DFT results

## CeClS [P2_1/c]
r²SCAN+rVV10 results
saturation magnetisation μ_0M_s: 0.14 T

## FeNb14Pt [P4/mmm]
r2SCAN results
unsigned on-site spin magnetic moment (Fe, w/ SOC): 2.35 Bohr magnetons
total ms (with SOC): 0.71 μB per formula unit

## GaMg14Zn [Amm2]
r2SCAN results
bare Drude plasma energy: 5.78 eV
minimum unscreened ħω_p over polarizations: 5.70 eV
lowest-energy plasmon: 11.28 eV
−Re(ε)/Im(ε) at a wavelength of 633 nm: 2.8
solar absorptance of an opaque sample: 12 %
luminous transmittance T_lum for a 10 nm thin film: 20 %

## B2H8Zn [I4_122]
r2SCAN results
volume per atom: 13 Å3/atom

## YSc2PdO [P4/mmm]
r2SCAN results
calculated band gap: 0.0 eV

## Ni2SnTb6 [Immm]
r2SCAN results
optical absorption per unit volume of a small spherical particle in water between 400 and 700 nm: 18 μm²/μm³
optical absorption per unit volume of a small spherical particle in water between 700 and 1350 nm: 5.7 μm²/μm³

## Bi12CaNi4 [Im-3]
r²SCAN+rVV10 results
plasma energy ħω_p: 3.44 eV
root-mean-square Fermi velocity: 4.70 ×10⁵ m/s
product of electrical resistivity ρ and carrier mean free path λ: 21.6 ×10⁻¹⁶ Ω m²

## C13H11Cl3O2S4Zn [P-1]
r²SCAN+rVV10 results
zz component of the Zn electric-field-gradient tensor in its principal axis system: -6.77 ×10²¹ V/m²
asymmetry parameter of the electric field gradient at Zn: 0.41
magnitude of the Zn quadrupole coupling constant: 20.0 MHz
maximum zinc nuclear quadrupole resonance (NQR) frequency: 5.81 MHz

## Ru3TaY2 [Cmmm]
r2SCAN results
remark: metallic, and in good metals electrons carry most of the heat
Pugh ratio (K/G): 2.14
longitudinal sound velocity: 5.03 km s⁻¹
transverse sound velocity: 2.69 km s⁻¹
mean acoustic wave velocity: 3.01 km s⁻¹
TD: 341 K
minimal lattice thermal conductivity (k_min): 0.84 W/m-K

## ThSe2Cl2 [C2/m]
r²SCAN+rVV10 results
magnitude of the Cl quadrupole coupling constant: 8.02 MHz
maximum chlorine nuclear quadrupole resonance (NQR) frequency: 4.62 MHz

## As2BaZn2 [Fddd]
r²SCAN+rVV10 results
electron effective mass along a: 0.15 mₑ
effective electron mass in the b direction: 0.44 mₑ
electron effective mass along c: 0.94 mₑ

## IrPdSnZr [F-43m]
r2SCAN results
interband contribution to ε2 at 0.5 eV: 42
interband contribution to ε2 at 0.75 eV: 20
interband contribution to ε2 at 1 eV: 12
interband contribution to ε2 at 1.25 eV: 17
interband contribution to ε2 at 1.5 eV: 18
interband contribution to ε2 at 2 eV: 18